DFT results

We ran HSE06 hybrid DFT on the point defect Ru_Al in a-AlN (atomic ratio Al:N = 50:50) (remark: this method missed its lab check in oxides; a learned potential made the glass; often inside a band) and found that its standard deviation of the vertical +1 → +2 trap level above the valence band edge, taken over sites is 0.28 eV.